DFT results

When tetragonal Sc4AsS3(100) surface (I4/mmm) (thickness t = 5.2 Å) is calculated with DFT-HSE06, the work function is 3.10 eV.
We ran GW (G0W0@PBEsol) on In substituting for Ga in orthorhombic RbGaH2 (Pnma) (substitution level 1/16) and found that its computed widest gap near the Fermi level is 2.396 eV and its computed gap between filled and empty levels is 2.396 eV.
We ran DFT-r2SCAN on a neutral Zn-on-Sb antisite (4-fold site) in Ca3Cu2Zn2Sb4 (P-3m1) (44-atom cell) and found that its mean outward shift of the defect site's first shell of neighbours is -0.353 Å and its largest shift of a host atom is 0.879 Å.
When P substituting for Te in trigonal Rh2BiTe3 (P-3) (substitution level 1/18) is calculated with DFT-r2SCAN, the lattice constant a is 7.829 Å, the lattice constant c is 5.671 Å, the mean distance from the doped site to its 3 nearest neighbours is 2.243 Å and the change in volume per atom is 0.344 %.
We ran DFT-PBEsol on monoclinic V8CdIr7 (C2/m) (widely separated impurity pair) and found that its density of states within about 0.4 eV of the Fermi level is 0.931 states/eV per atom.
When a neutral As-on-P antisite (site 3 of 3) in monoclinic Ga3Al3P5As (P2) (pure-element reservoirs, 24-atom supercell) is calculated with PET-OMat-S (machine-learned potential), the formation energy is 0.29 eV.
We ran DFT-PBEsol on a thin film exposing the (010) face of BeZnS2 (thickness ≈ 12 Å, indexed as {10-10} in the underlying hexagonal cell) and found that its lattice constant a is 3.577 Å, its lattice constant b is 5.920 Å, its mean distance to the nearest neighbour is 2.148 Å and its height between the outermost atoms is 10.53 Å.
We ran DFT-HSE06 on a neutral C vacancy in tetragonal YPt2B2C (I4/mmm) (30 atoms/cell) and found that its density of states within about 0.4 eV of the Fermi level is 0.252 states/eV per atom.